DFT results

[r²SCAN with spin-orbit coupling in second variation] Bi1 Mn2 Sb1 (P-6m2): r2SCAN m_orb at the site with the largest local moment = 0.042 μ_B
[r²SCAN with spin-orbit coupling in second variation] Co1 Ga1 Mn1 Rh1 (F-43m): r2SCAN m_orb at the site with the largest local moment = 0.015 μ_B